Q: What does r2SCAN ΔSCF on r2SCAN+rVV10 geometries give for a surface O atom (bonded to 2 H and Zr; donating an H bond to S; 0.5 Å above the adsorbate-free surface's top heavy atom) beside reacted MeSH (split into CH3S (on Zr) and H (on O)) on hydroxylated (1̄11) surface of monoclinic ZrO₂ with 4.5 bridging OH groups per nm² (coverage = 0.75/nm2) (remark: its lab check passed, but had no case like this; other products may be lower)?
A: The core-level O 1s binding energy (from the vacuum level of the adsorbate-free surface, calibrated to one measured line) is 537.84 eV, the core-level O 1s binding-energy shift (relative to the substrate's own line) is 3.18 eV, the initial-state part of the O 1s shift (relative to the substrate's own line) is 1.60 eV and the final-state (screening) part of the O 1s shift (relative to the substrate's own line) is 1.58 eV.

Task: estimate the HSE06 ΔSCF on r2SCAN+rVV10 geometries result for a surface O atom (bonded to 3 Al; accepting an H bond from O; 2.9 Å below the adsorbate-free surface's top heavy atom) beside intact adsorbed AlCl3 on amorphous Al₂O₃ bearing 7.2 OH groups per square nanometer (coverage = 0.90/nm2) (remark: its lab check passed, but had no case like this; one small patch, and a learned potential made the glass; the surface is metastable, as it has a lower form; a bond of the surface opens).
Answer: core-level O 1s binding energy (from the vacuum level of the adsorbate-free surface, calibrated to one measured line) 535.90 eV and core-level O 1s binding-energy shift (relative to the substrate's own line) -0.09 eV

Q: What does optB88-vdW//r2SCAN+rVV10 give for the reaction OctSH → C8H17S* + H* (by S-H scission, opening one of the surface's Si-O bonds; OctSH = 1-octanethiol) on amorphous SiO₂ surface bearing 4.1 OH groups per nm² (supercell area of 2.90 nm²) (remark: not checked against measurements; one patch of a glass that a learned potential made; the slab has a lower form)?
A: The reaction energy (from the separated reactants to the adsorbed products, with the surface annealed) is -0.49 eV.

Q: What does PBE0-D3(BJ)//ωB97X-D3(BJ) give for the gas-phase bond fission of SiBr₃I yielding SiBr₂I + Br (remark: not checked against measurements)?
A: The bond dissociation energy at 0 K is 3.62 eV.